Calculated properties

Zr₂Co₁₂P₇ (#174) by r2SCAN meta-GGA → net spin moment 0.4 μB/atom